First-principles data

DFT (r2SCAN) gives rhombohedral Sr₃Ga₂(SeO₃)₆ in No. 167 a zz component of the Sr electric-field-gradient tensor in its principal axis system of -5.71 ×10²¹ V/m², a η of the EFG at Sr of 0.86, an absolute value of eQV_zz/h at the strontium nucleus of 42.1 MHz, a Sr NQR frequency ν_NQR (highest line) of 6.58 MHz, a zz component of the Se electric-field-gradient tensor in its principal axis system of -36.5 ×10²¹ V/m² and a η of the EFG at Se of 0.15.
DFT (r2SCAN) gives hexagonal Y₃CuSiSe₇ in No. 173 a zz component of the Y electric-field-gradient tensor in its principal axis system of -5.01 ×10²¹ V/m², a η of the EFG at Y of 0.69, a zz component of the Cu electric-field-gradient tensor in its principal axis system of 8.00 ×10²¹ V/m², a η of the EFG at Cu of 0.00, an absolute value of eQV_zz/h at the copper nucleus of 42.6 MHz and a Cu NQR frequency ν_NQR (highest line) of 21.3 MHz.
DFT (r2SCAN) predicts that orthorhombic La₂Ag₃Ga₅ intermetallic in No. 72 has a zz component of the La electric-field-gradient tensor in its principal axis system of 4.17 ×10²¹ V/m², a η of the EFG at La of 0.04, an absolute value of eQV_zz/h at the lanthanum nucleus of 20.8 MHz and a La NQR frequency ν_NQR (highest line) of 4.45 MHz.
DFT (r2SCAN) predicts that Mg9InBi2 in P4/mmm has a zz component of the In electric-field-gradient tensor in its principal axis system of -2.78 ×10²¹ V/m², a η of the EFG at In of 0.00, an absolute value of eQV_zz/h at the indium nucleus of 51.8 MHz, an In NQR frequency ν_NQR (highest line) of 8.64 MHz, a zz component of the Bi electric-field-gradient tensor in its principal axis system of 2.00 ×10²¹ V/m² and a η of the EFG at Bi of 0.00.
r2SCAN+rVV10 predicts that monoclinic cesium potassium hafnium selenide CsKHfSe₃ in No. 15 has a zz component of the Cs electric-field-gradient tensor in its principal axis system of -4.96 ×10²¹ V/m², a η of the EFG at Cs of 0.23, an absolute value of eQV_zz/h at the cesium nucleus of 0.411 MHz, a Cs NQR frequency ν_NQR (highest line) of 0.088 MHz, a zz component of the K electric-field-gradient tensor in its principal axis system of 1.16 ×10²¹ V/m² and a η of the EFG at K of 0.83.
DFT (r2SCAN) gives monoclinic calcium cobalt arsenide CaCo₃As₂ in No. 12 a zz component of the Ca electric-field-gradient tensor in its principal axis system of -1.31 ×10²¹ V/m², a η of the EFG at Ca of 0.08, an absolute value of eQV_zz/h at the calcium nucleus of 1.29 MHz and a Ca NQR frequency ν_NQR (highest line) of 0.277 MHz.
DFT (r2SCAN) predicts that orthorhombic Ca₂NiIr₂ intermetallic in No. 71 has a zz component of the Ca electric-field-gradient tensor in its principal axis system of -3.18 ×10²¹ V/m², a η of the EFG at Ca of 0.61, an absolute value of eQV_zz/h at the calcium nucleus of 3.14 MHz, a Ca NQR frequency ν_NQR (highest line) of 0.645 MHz, a zz component of the Ni electric-field-gradient tensor in its principal axis system of 3.45 ×10²¹ V/m² and a η of the EFG at Ni of 0.99.
DFT (r2SCAN) gives monoclinic titanium tungsten carbide TiWC in No. 14 a zz component of the Ti electric-field-gradient tensor in its principal axis system of -1.35 ×10²¹ V/m², a η of the EFG at Ti of 0.91, an absolute value of eQV_zz/h at the titanium nucleus of 8.06 MHz, a Ti NQR frequency ν_NQR (highest line) of 1.57 MHz, a zz component of the W electric-field-gradient tensor in its principal axis system of -10.5 ×10²¹ V/m² and a η of the EFG at W of 0.46.
DFT (r2SCAN) predicts that rhombohedral Ca₂Mg(BO₃)₂ in No. 166 has a zz component of the O electric-field-gradient tensor in its principal axis system of -5.01 ×10²¹ V/m², a η of the EFG at O of 0.74, an absolute value of eQV_zz/h at the oxygen nucleus of 3.10 MHz and an O NQR frequency ν_NQR (highest line) of 0.856 MHz.
DFT (r2SCAN) predicts that BiRhTe in P21/c has a zz component of the Te electric-field-gradient tensor in its principal axis system of -8.27 ×10²¹ V/m² and a η of the EFG at Te of 0.87.
DFT (r2SCAN) predicts that monoclinic Y₄PdPt₃ intermetallic in No. 6 has a zz component of the Pd electric-field-gradient tensor in its principal axis system of -7.12 ×10²¹ V/m², a η of the EFG at Pd of 0.39, an absolute value of eQV_zz/h at the palladium nucleus of 114 MHz and a Pd NQR frequency ν_NQR (highest line) of 33.1 MHz.
DFT (r2SCAN) gives trigonal RaGaSiH in No. 156 a zz component of the Ra electric-field-gradient tensor in its principal axis system of 1.90 ×10²¹ V/m², a η of the EFG at Ra of 0.00, a zz component of the Ga electric-field-gradient tensor in its principal axis system of 3.80 ×10²¹ V/m², a η of the EFG at Ga of 0.00, an absolute value of eQV_zz/h at the gallium nucleus of 15.7 MHz and a Ga NQR frequency ν_NQR (highest line) of 7.86 MHz.
DFT (r2SCAN) gives rhombohedral La₂Y₂In intermetallic in No. 166 a zz component of the La electric-field-gradient tensor in its principal axis system of -1.65 ×10²¹ V/m², a η of the EFG at La of 0.00, an absolute value of eQV_zz/h at the lanthanum nucleus of 8.20 MHz, a La NQR frequency ν_NQR (highest line) of 1.76 MHz, a zz component of the Y electric-field-gradient tensor in its principal axis system of -4.64 ×10²¹ V/m² and a η of the EFG at Y of 0.00.
DFT (r2SCAN) predicts that rhombohedral calcium palladium oxide Ca₂Pd₃O₈ in No. 166 has a zz component of the Ca electric-field-gradient tensor in its principal axis system of -3.70 ×10²¹ V/m², a η of the EFG at Ca of 0.00, an absolute value of eQV_zz/h at the calcium nucleus of 3.65 MHz and a Ca NQR frequency ν_NQR (highest line) of 0.783 MHz.
r2SCAN+rVV10 gives monoclinic Ba₆Te₅Se in No. 12 a zz component of the Se electric-field-gradient tensor in its principal axis system of 0.158 ×10²¹ V/m² and a η of the EFG at Se of 0.02.
r2SCAN+rVV10 gives orthorhombic cesium vanadium telluride Cs₂VTe₃ in No. 63 a zz component of the Cs electric-field-gradient tensor in its principal axis system of 6.29 ×10²¹ V/m², a η of the EFG at Cs of 0.67, an absolute value of eQV_zz/h at the cesium nucleus of 0.522 MHz, a Cs NQR frequency ν_NQR (highest line) of 0.107 MHz, a zz component of the V electric-field-gradient tensor in its principal axis system of 7.65 ×10²¹ V/m² and a η of the EFG at V of 0.02.